Calculated properties

compound	space group	system	functional	result	expt.
BaSr3Mg2As4	Cm	+1.5% uniaxial strain along [001]	HSE06 hybrid DFT	calculated lowest direct band-gap energy E_dir 1.644 eV	-
rhombohedral ZrTe2 (zirconium(IV) telluride)	R-3m	-	r2SCAN+D3(BJ)	lowest Γ-point phonon frequency excluding acoustic modes (imaginary reported as negative) 19.72 cm^-1	-
rock-salt SrO	Fm-3m	+1% uniaxial strain along [110], other dimensions held	HSE06+BSE	E_b (lowest direct exciton) 0.432 eV; lowest dipole-allowed exciton energy 4.432 eV; RI at 589 nm (incl. excitons) 2.070	unstrained SrO (rock-salt, Fm-3m): refractive index = 1.87 (at 589 nm)
hexagonal Hf2SiC	P6_3/mmc	constrained to the Hf2SiN lattice	MS2	density of states N(E) averaged over approximately E_F ± 0.2 eV 0.270 states/eV per atom	-